Task: estimate the r2SCAN+rVV10 result for Rb2CoCrSe4 (Fddd).
Answer: net moment 0.0 μB/atom

Q: What does r2SCAN+rVV10 give for Na2TbTmSe4 (P2/m)?
A: The volume is 25 Å³/atom.

Task: estimate the r²SCAN result for CrFe5 (Cmmm).
Answer: nearest neighbours (Fe–Fe) 2.46 Å and nearest neighbours (Cr–Fe) 2.48 Å

Task: estimate the r²SCAN result for RhPdGe2 (Pmc2_1).
Answer: interband ε2 (3 eV) 16 and interband ε2 (5 eV) 12

Q: What does r²SCAN give for Sc3Zr13 (Amm2)?
A: The states at the Fermi level per eV per atom of its element (Sc 3d) is 0.98 and the states at the Fermi level per eV per atom of its element (Zr 4d) is 1.34.

Task: estimate the r²SCAN result for Ni2IrPdAl4 (R-3m).
Answer: plasma frequency 5.15 eV, rms Fermi velocity 6.32 ×10⁵ m/s, resistivity times mean free path 13.1 ×10⁻¹⁶ Ω m², lowest plasma frequency 4.70 eV, highest plasma frequency 5.36 eV and resistivity times mean free path along best axis 11.9 ×10⁻¹⁶ Ω m²

Task: estimate the r²SCAN result for CaAg2Sn2 (C2/m).
Answer: plasma frequency 5.26 eV, rms Fermi velocity 9.03 ×10⁵ m/s, resistivity times mean free path 16.7 ×10⁻¹⁶ Ω m², lowest plasma frequency 4.93 eV, highest plasma frequency 5.87 eV and resistivity times mean free path along best axis 13.2 ×10⁻¹⁶ Ω m²

Q: What does r²SCAN give for CaIr2Ge2 (P4/nmm)?
A: The electrons per atom (filled shells, Ir 5d) is 8.2, the band centre from the Fermi level (filled shells, Ir 5d) is -3.08 eV, the electrons per atom (filled shells, Ge 4s) is 1.5, the band centre from the Fermi level (filled shells, Ge 4s) is -9.55 eV, the electrons per atom (filled shells, Ge 4p) is 2.9 and the band centre from the Fermi level (filled shells, Ge 4p) is -4.18 eV.